{"compound": "H₂ on MnP-type RhSi(011) (axes b < a < c), Si termination, precovered with 8.8 Cl per nm²", "system": "cell cross-section 1.58 nm^2", "method": "rev-vdW-DF2", "shortest adsorbate-to-substrate H–Rh bond distance [Å]": 1.86, "adsorbate H–H bond length [Å]": 0.83}